Simulation summary

r2SCAN gives an O vacancy with added H near the interface of amorphous Hf0.5Zr0.5O2 on amorphous SiO2 (0.3 Å into the amorphous Hf0.5Zr0.5O2 from interface 1) (remark: one site in one model; includes a wider rearrangement of the stack; its depth differs with its charge; the same calculation in HSE06 missed its lab check) a +1/-1 CTL referenced to the VBM of amorphous Hf₀.₅Zr₀.₅O₂ of 3.20 eV.
RPBE//rev-vdW-DF2 gives SiH₃Cl(ads) → SiH₂Cl(ads) + H(ads) on NiSi₂(111) (Si termination, Si precoverage 15.6 nm⁻²) (periodic surface cell of 1.15 square nanometres) a transition-state level on the energy profile, with the gas-phase reactant as zero of 1.06 eV and a coverage-induced shift of the transition-state energy from its clean-surface value, both relative to the gas phase of 0.30 eV.
r2SCAN gives a complex of C on the O site and Ca on the Al site (C_O–Ca_Al) in alpha-Al₂O₃ (charge state +1) a Bader charge on a single O atom at 3.6 Å from the defect centre of -1.64 e and a Bader charge on a single O atom at 3.8 Å from the defect centre of -1.67 e.
PBEsol ΔSCF on r2SCAN geometries predicts that Ta on Zr's site next to interstitial O in monoclinic ZrO2 (space group P21/c) (charge -1, atom: Ta with 8 O at 1.97 to 2.44 Å, part of the defect) (remark: such values missed their lab check, which had only other elements; the frozen core may make Ta's shifts 10 to 20% too large) has a Ta 4f XPS chemical shift vs. Ta on the Zr site (q = +1) of -0.60 eV.
r2SCAN+rVV10 predicts that the band of the torsion of OH bonded to Hf (mixed with the motion of the slab's own bonds; one mode per cell) at the reacting site before the step O-H* + TaCl5 → O-TaCl4* + HCl on hydroxylated monoclinic HfO2(-111), with 2.3 terminal OH and 2.3 bridging OH per nm² (1.3 nm² cell) (remark: such values missed their lab check in r2SCAN+rVV10; less sure, as it couples to atoms that were held) has a harmonic vibrational wavenumber ν̃ of 552 cm-1.
harmonic transition-state theory on optB88-vdW//rev-vdW-DF2 gives the reaction Ir(MeCp)* → Ir(cyclo[C(CH2)CHCHCHCH])* + H* on Ir(100) (remark: the same calculation in rev-vdW-DF2 missed its lab check on barriers; an adsorbate's ring lies on the surface, and has nearly left its metal; the barrier may be too low, as DFT didn't follow the whole path) a common logarithm of the rate constant of the back reaction in s⁻¹ per site, at 300 °C and unit coverages of 2.6.
HSE06 ΔSCF on r2SCAN+rVV10 geometries gives a C atom (in C4H15HfN2O3Si; bonded to 3 H and N; C-N 1.45 Å) of the adsorbed product of the step Hf-O-H* + SiH(NMe2)3 → Hf-O-SiH(NMe2)2* + HNMe2 (earlier: HfCl4 binds at O-H and loses Cl as HCl, then H2O replaces the grafted group's Cl with OH, releasing HCl (three times)) on OH-terminated α-cristobalite SiO₂(101) bearing 4.9 single Si–OH groups per square nanometer (adsorbed at a surface density of 0.61 × 10¹⁴ per cm²) (remark: not checked against measurements; the product may have lower forms) a C 1s CLS (ref.: C bonded to 3 H and N in SiH(NMe2)3 gas) of -0.12 eV.
LAK on r2SCAN geometries gives an In atom (bonded to 5 O; 2.70 Å from the defect) at interstitial H (charge +1; as a hydroxyl; nearest metals Ga at 2.5 Å, Zn at 2.6 Å, Ga at 2.7 Å, In at 2.7 Å and In at 2.8 Å) in In-Ga-Zn oxide (amorphous, 1:1:2 metal atomic ratio) (remark: such values missed their lab check, which had only other elements; a learned potential made the glass; includes a lasting rearrangement of the glass) a ¹¹⁵In C_Q of 295 MHz.
r2SCAN molecular dynamics gives the recoil ejection of Cu from the surface of bare Cu(100) (kick 25° from the outward normal at a random open azimuth to the Cu atom, which has 8 Cu-Cu bonds to the surface and is outermost, 1.01 nm² cell at 0 K) (remark: not checked against measurements; may be off, as the trajectory didn't conserve energy well) an outward kinetic energy of the emitted copper atom far from the surface, estimated for a recoil of 6.872 eV of 0.27 eV.
DD-r2SCAN predicts that Bi on the Y site (Bi_Y) in cubic Y₂O₃ (6-fold O-coordinated Y site, mean distance 2.28 Å, total magnetic moment 0 μB for q = 0 and 1 μB for q = -1) (remark: one charge is never the lowest (negative U); such barriers missed their lab check, and real ones can be far lower) has a ΔE_b for electron capture, q = 0 (classical, from potential energy curves along the configuration coordinate) of 0.01 eV and a Marcus barrier for electron capture in charge state 0 of 0.00 eV.
HSE06 predicts that a complex of Sc on the Hf site and Y on the Hf site (Sc_Hf–Y_Hf) in ordered Hf₀.₅Zr₀.₅O₂ (space group Pc) (polar orthorhombic phase, Hf and Zr in alternate (001) planes, charge -1, spin 1/2, about C1 symmetry, nucleus: Zr with 7 O at 2.04 to 2.24 Å, 2.14 Å from the atom with the most spin) (remark: this charge is never the stable one; the isotropic part lacks core polarization) has a ⁹¹Zr anisotropic hyperfine coupling constant b (A∥ = a + 2b) of 0.36 MHz.
HSE06 predicts that a Bi-vacancy complex (Bi_Ge–V_Ge) in Ge (at the measured lattice, charge -2, spin 1/2, about Cs symmetry, nucleus: Ge with 4 Ge at 2.45 to 2.46 Å, 4.26 Å from the atom with the most spin, mean of 2 alike) (remark: probably depends on the cell's size; sensitive to the k-mesh; the isotropic part lacks core polarization) has a ⁷³Ge Fermi contact hyperfine interaction of -3.92 MHz and a ⁷³Ge dipolar hyperfine constant T (A∥ = a_iso + 2T) of -1.11 MHz.